First-principles data

At the LAK level, monoclinic scandium aluminum indium nitride Sc3AlInN5 (space group P2/m) (remark: doubtful: it includes the strain energy of another functional's geometry) shows an energy of mixing from Sc3In2N5 and Sc3Al2N5 in the R-3m structure of 49.71 meV/atom.